Formula  Symmetry  Case  Theory  DOS within ~0.2 eV of E_F [states/eV per atom]  Largest on-site spin moment [μB]  Highest atom-resolved orbital moment m_L in absolute value [μB]
NbCoSe₂  P4̄m2, No. 115  +3.6% biaxial strain in the (001) plane  rVV10+SOC  0.837  0.872  0.037